{"formula": "HgAs4", "sg": "No. 19", "xc": "r2SCAN", "bulk modulus [GPa]": 35}
{"formula": "Fe6GeTe4Se4", "sg": "No. 21", "xc": "r2SCAN", "shear modulus μ [GPa]": 12, "modulus of elasticity in tension [GPa]": 30}